Calculated properties

CCSD(T)//ωB97X-D3(BJ) gives CFBrI⁺ formation from gas-phase CFClBrI (e⁻ + CFClBrI → CFBrI⁺ + Cl + 2e⁻) a thermochemical onset at 0 K of 10.94 eV.

r2SCAN with HSE06 band edges + a polaron self-interaction correction predicts that Mg on Ga's site in GaAl7N8 in Cm (an ordered alloy) (remark: may be too deep; the host's gap may be too narrow; this method missed its lab check) has a (0/-) charge transition level above the VBM of 1.03 eV and a (0/-) charge transition level below the CBM of 4.20 eV.